DFT results

Formula & Space group & System & Theory & Result \\
\hline
Y₃As₂Se & Immm, orthorhombic & - & r2SCAN & B_0 83 GPa \\
WRh₂O₆ & P3̄1m, trigonal & - & Meep, on r²SCAN+U with the gap of HSE06 & wire-grid extinction ratio (ER) at λ = 365 nm 20.8 dB; 365 nm transmittance as a wire-grid polarizer 69 % \\
MgK₆Cl₈ & P6₃/mmc, hexagonal & - & r2SCAN & calculated density 1.90 g/cm³; ΔE vs. competing phases 21 meV/atom; energy of cohesion 3.35 eV/atom \\
Sn₃RbSb₃ & Cmc2₁, orthorhombic & temperature: 300 & Boltzmann equation in PET-MAD, on a structure that the potential relaxed and DFT didn't & average lattice thermal conductivity at 300 K from the Boltzmann transport equation with a machine-learned potential 0.78 W/(m K); κ_L along the highest-κ_L direction (BTE, MLIP, 300 K) 1.68 W/(m K); smallest eigenvalue of κ_lat (ML potential, phonon BTE, T = 300 K) 0.25 W/(m K); κ_ph anisotropy ratio (max/min, 300 K, MLFF + BTE) 6.71; mean phonon thermal conductivity κ_ph at 300 K for isotopically pure material (Boltzmann transport, machine-learned force field) 0.79 W/(m K); average phonon broadening relative to mode frequency at 300 K from the BTE with a machine-learning force field 1.89 % \\
B22P3S4 & P-3m1 & - & r2SCAN & G 52 GPa; E 125 GPa \\
PdZr₃ & Cmcm, orthorhombic & - & r2SCAN & calculated energy band gap 0.00 eV \\
Zr5Al2B8 & P-6m2 & - & r2SCAN & calculated density 5.31 g/cm³; energy of cohesion 6.53 eV/atom; N(E_F) 0.289 per eV per atom \\
AgSr₂O₃ & Immm, orthorhombic & - & phonons alone in r²SCAN, at 300 K & electron λ_mfp (300 K, r2SCAN) 11.5 nm \\